DFT results

r2SCAN+rVV10 gives BaCmCl5 in C2/c a depth of the other spin channel's band edge below the valence band maximum of 0.22 eV and an opposite-spin conduction band edge above the CBM of 0.77 eV.
r2SCAN+U predicts that hexagonal Ba₅Mn₃O₁₂F in P6₃/m has a depth of the other spin channel's band edge below the valence band maximum of 0.03 eV and an opposite-spin conduction band edge above the CBM of 0.03 eV.